DFT results

formula & case & method & remark & areal number density of film O to electrode Ru contacts [per nm²] & min. contact length (film O to electrode Ru) [angstrom] & average contact length d_avg from oxygen in the film to ruthenium in the electrode [angstrom] & areal number density of film Zr to electrode Ru contacts [per nm²] & min. contact length (film Zr to electrode Ru) [angstrom] & average contact length d_avg from zirconium in the film to ruthenium in the electrode [angstrom] \\
\hline
ferroelectric Pca2_1 Hf0.5Zr0.5O2(111) film sandwiched between Ru(0001) electrodes under short-circuit conditions & 6 cation planes thick, ordered alloy, hcp Ru strained to fit the film, single domain, polarization counted from cubic fluorite, with Ga in place of all the outermost cations and 1/2 O removed for each outermost cation at its top interface, polarized toward the top interface, at the interface that the polarization points away from & r²SCAN+rVV10 & not checked against measurements; an interface reacted & 11.0 & 1.98 & 2.17 & 17.7 & 2.99 & 3.47 \\